Simulation summary

According to DFT-PBEsol, Zn₃Cd₂MgO₆ (Pmmm) (remark: doubtful: the cell and its end members may not have kept one structure) has a mixing enthalpy with respect to Pmmm MgZnO₂ and Pmmm CdZnO₂ of 53.62 meV/atom.